Simulation summary

| compound | functional | remark | Cahill–Pohl κ_min at 300 K [W m-1 K-1] | high-T Cahill-Watson-Pohl minimum thermal conductivity [W m-1 K-1] | P-wave velocity VP [km s⁻¹] | S-wave velocity [km s⁻¹] |
|---|---|---|---|---|---|---|
| glassy In18Ge28Se54 | r2SCAN+rVV10 | a learned potential made the glass; its conductivities tend to be high | 0.36 | 0.37 | 2.86 | 1.55 |
| glassy B40C60 (at.%, density 2.356 g/cm³) | r2SCAN+rVV10 | a learned potential made the glass | 1.8 | 3.6 | 12.1 | 6.94 |
| glassy (ZnO)0.61(SnO2)0.39 | r2SCAN+rVV10 | a learned potential made the glass | 0.97 | 1.1 | 5.23 | 2.61 |
| glassy (HfO2)0.62(SiO2)0.38 | r2SCAN+rVV10 | a learned potential made the glass | 0.87 | 0.95 | 4.32 | 2.44 |
| glassy Ga20Ge50S30 (at.%) | r2SCAN+rVV10 | a learned potential made the glass; its conductivities tend to be high | 0.62 | 0.66 | 4.38 | 2.54 |
| glassy Ge49Te33Se18 | r2SCAN+rVV10 | a learned potential made the glass; its conductivities tend to be high | 0.33 | 0.33 | 2.70 | 1.48 |
| glassy Si17B37N31H15 (at.%, density 2.636 g/cm³) | r2SCAN+rVV10 | a learned potential made the glass | 1.8 | 3.1 | 10.7 | 6.19 |
| amorphous MgO–Al2O3–SiO2–Na2O (48.1 mol% MgO, 19.6 mol% Al2O3, 25.3 mol% SiO2, 7 mol% Na2O) | r2SCAN+rVV10 | a learned potential made the glass | 1.2 | 1.5 | 6.85 | 3.70 |
| amorphous Sn13Sb8Te79 | r2SCAN+rVV10 | a learned potential made the glass; its conductivities tend to be high | 0.23 | 0.24 | 2.24 | 1.18 |
| amorphous Sn42In31Ga27 oxide | r2SCAN+rVV10 | a learned potential made the glass | 0.97 | 1.1 | 5.24 | 2.71 |
| glassy Si46N54 (at.%, density 2.994 g/cm³) | r2SCAN+rVV10 | a learned potential made the glass | 1.6 | 2.4 | 10.2 | 5.93 |
| amorphous Hf90Lu10 oxynitride with 50% N | r2SCAN+rVV10 | a learned potential made the glass | 0.89 | 0.98 | 4.72 | 2.47 |
| amorphous Hf57Ti24Al11Si8 oxide | r2SCAN+rVV10 | a learned potential made the glass | 0.98 | 1.1 | 5.11 | 2.65 |
| glassy (Al2O3)0.449(TiO2)0.551 | r2SCAN+rVV10 | a learned potential made the glass | 1.4 | 1.8 | 7.69 | 4.05 |
| glassy (Y2O3)0.543(Sc2O3)0.181(ZrO2)0.155(HfO2)0.121 | r2SCAN+rVV10 | a learned potential made the glass | 0.99 | 1.1 | 5.71 | 2.97 |
| amorphous B46H27N27 at 2.363 g/cm³ | r2SCAN+rVV10 | a learned potential made the glass; the glass is under strong stress | 2.0 | 4.1 | 11.5 | 6.74 |